| formula | symmetry | system | method | remark | formation energy [eV] |
|---|---|---|---|---|---|
| tetragonal Al3PAs2 | I-4m2 | neutral missing Al atom (V_Al) (next to 4 As), 30-atom supercell, referenced to the pure elements | DFT (r2SCAN) | - | 4.61 |
| W3Mo | Fm-3m | neutral Mo-on-W antisite (next to 4 Mo and 4 W), 32-atom cell, Mo-rich | MS-B86bl | doubtful: it includes the strain energy of another functional's geometry | 0.00 |